{"compound": "Ag2CuGa2", "space_group": "C2/m, no. 12", "method": "r²SCAN", "volume [Å³/atom]": 15.6}
{"compound": "Te2SbAsCl2", "space_group": "Cm, no. 8", "method": "HSE06+D3(BJ)", "energy of formation [eV/atom]": -0.41}